compound; symmetry; case; theory; remark; result
hydrogen-terminated silicon (100)-(2×1) with one hydrogen atom at each end of every dimer; -; band of the bend of SiH bonded to three Si (4 modes per cell) at the reacting site before the step Si-H* + HfBr4 → Si-HfBr3* + HBr, 1.2 nm² surface cell; rev-vdW-DF2; -; intensity-weighted band centre (harmonic) 592 cm-1
o-hafnia; Pca21; Si–H complex (Si_Hf–H_i), charge -1, C1 symmetry, local vibrational mode: the 3rd highest of 6, a bend or wag of H across its bond to Si; RPBE at r2SCAN's lattice; -; mode frequency (harmonic) 922 cm-1
amorphous SiO2 with 4.1 OH/nm²; -; "band of the bend of OH bonded to Si (the highest in wavenumber of 4 such; one mode per cell) at the reacting site before the step O-H* + HfCl4 → O-HfCl3* + HCl, 1.5 nm² surface cell"; rev-vdW-DF2; "such values missed their lab check in r2SCAN+rVV10; one small patch, and a learned potential made the glass"; harmonic normal-mode frequency 1076 cm-1
wurtzite gallium(III) nitride; P63mc; Mg–H complex (Mg_Ga–H_i), charge 0, Cs symmetry, local vibrational mode: the highest of 4, mainly a stretch of N-H; PBEsol at r2SCAN's lattice; -; mode frequency (harmonic) 3152 cm-1
HZO (HfZrO4); Pc; Sc–H complex (Sc_Hf–H_i), polar orthorhombic phase, Hf and Zr in alternate (001) planes, charge +1, C1 symmetry, local vibrational mode: the highest of 3, mainly a stretch of O-H; PBEsol at r2SCAN's lattice; -; mode frequency (harmonic) 3277 cm-1
gaseous SiI2; -; name: diiodosilylene; ωB97X-D3(BJ); -; "harmonic vibrational frequency of mode 1 of 3 (ascending order) 93 cm-1; harmonic vibrational frequency of mode 2 of 3 (ascending order) 371 cm-1; harmonic vibrational frequency of mode 3 of 3 (ascending order) 375 cm-1"
gaseous AlFI; -; name: fluoroiodoaluminium; ωB97X-D3(BJ); -; "harmonic vibrational frequency of mode 1 of 3 (ascending order) 151 cm-1; harmonic vibrational frequency of mode 2 of 3 (ascending order) 362 cm-1; harmonic vibrational frequency of mode 3 of 3 (ascending order) 826 cm-1"
beta-gallium(III) oxide; C2/m; H–O complex (H_i–O_i), charge +1, at a 3-fold site of O, C1 symmetry, local vibrational mode: the highest of 4, mainly a stretch of O-H; r2SCAN; rough, as the stretch pulls hard on its neighbours; "mode frequency (harmonic) 2848 cm-1; vibrational wavenumber in the harmonic approximation using a cell with 80 sites and a single k point 2827 cm-1; harmonic frequency with the defect's H replaced by D 2078 cm-1; harmonic frequency ω with an O atom 1.01 Å away from the defect's H labeled as ¹⁸O instead of ¹⁶O 2838 cm-1"